{"compound": "InLa2Rh4Zn5", "space_group": "Cmmm", "method": "HSEsol", "remark": "doubtful: the cell and its end members may not have kept one structure", "energy of mixing ΔE_mix (reference states: LaRh2Zn3 and LaRh2In3, both in space group P6/mmm) [meV/atom]": 3.670}